First-principles data

When the reactant complex (RC) for the abstraction SnCl2(g) + SiCl3(g) → SnCl(g) + SiCl4(g) (doublet state) is calculated with ωB97X-D3(BJ), the Sn-Cl distance (bond that the reaction breaks) is 2.33 Å, the Sn-Cl Mayer bond order (bond that the reaction breaks) is 1.00, the Si-Cl distance (bond that the reaction forms) is 3.88 Å and the Si-Cl Mayer bond order (bond that the reaction forms) is 0.04.
We ran ωB97X-D3(BJ) on the reactant complex of the gas-phase ligand exchange SnCl2 + In(CH3)3 → Sn(CH3)Cl + In(CH3)2Cl (singlet) and found that its Sn-Cl distance (bond that the reaction breaks) is 2.35 Å, its Sn-Cl Mayer bond order (bond that the reaction breaks) is 0.97, its In-C distance (bond that the reaction breaks) is 2.23 Å, its In-C Mayer bond order (bond that the reaction breaks) is 0.80, its Sn-C distance (bond that the reaction forms) is 2.83 Å and its Sn-C Mayer bond order (bond that the reaction forms) is 0.30.